DFT results

Within HSE06+rVV10 on r2SCAN+rVV10 geometries, single Cu atom on Se-deficient freestanding monolayer 1T-HfSe2, with a closest pair of Se atoms removed from the top and bottom surfaces (remark: the same calculation in r2SCAN+rVV10 missed its lab check; the empty opening is metastable) is found to have a binding energy (at its deepest site, against the free atom, positive if bound) of 3.43 eV, an energy relative to the free atom (at the transition state for passing through) of -2.74 eV, an energy relative to an adatom on the pristine sheet (at its deepest site) of -1.00 eV and an energy relative to an adatom on the pristine sheet (at the transition state for passing through) of -0.31 eV.
Within HSE06 on r2SCAN geometries, an O atom (bonded to 3 Ga; 3.09 Å from the defect) at interstitial H (charge +1; as a hydroxyl; nearest metals Ga at 2.3 Å, Zn at 2.4 Å, Ga at 3.3 Å, Zn at 3.3 Å and Zn at 3.4 Å) in amorphous indium gallium zinc oxide with an atomic ratio of In:Ga:Zn = 1:3:2 (remark: such values missed their lab check; a learned potential made the glass) is found to have a quadrupole coupling C_Q of ¹⁷O of 5.95 MHz.
An O atom (in C3H6O2; bonded to C, and to Si of the surface) of reacted EtCOOH (turned into C4H9O2 (with CH3 from the slab, on Si)) on amorphous SiO2 surface with Si-CH3 species at an areal density of 4.1 nm⁻² (surface coverage 0.69 nm⁻²) was studied in PBEsol ΔSCF on r2SCAN+rVV10 geometries (remark: not checked against measurements; one small patch, and a learned potential made the glass; other products may be lower), where its core-level O 1s binding-energy shift (relative to O bonded to C in gaseous EtCOOH) equals -1.07 eV.
monoclinic (P21/c) Hf0.75Zr0.25O2 with uncompensated vacancies on 6.25% of the O sites (stress-free, one quasi-random Hf24Zr8O60 cell) was studied in r2SCAN (remark: not checked against measurements), where its shortest edge of the pseudocubic cell equals 5.106 Å, its middle edge of the pseudocubic cell equals 5.197 Å and its longest edge of the pseudocubic cell equals 5.266 Å.